First-principles data

Formula; Symmetry; Method; Result
Hf₃CS₃; P2₁/m, no. 11; r²SCAN; stiffness coefficient c46 -4.1 GPa
La5Ga2Ge5; C2/m; r²SCAN; "number of electrons in occupied 5d states per La atom 2.1; centre of gravity of the occupied La 5d states with respect to the Fermi energy -2.02 eV; number of electrons in occupied 4f states per La atom 0.1; centre of gravity of the occupied La 4f states with respect to the Fermi energy -1.38 eV; number of electrons in occupied 4s states per Ga atom 1.0; centre of gravity of the occupied Ga 4s states with respect to the Fermi energy -6.88 eV"
VPd₉Cu₂; P4/mmm, no. 123; r²SCAN; "average net Bader charge per V atom 1.31 e; average net Bader charge per Pd atom -0.21 e; average net Bader charge per Cu atom 0.30 e"
CaCoGa₃; I4mm, no. 107; r²SCAN; Fermi-level density of states 0.59 per eV per atom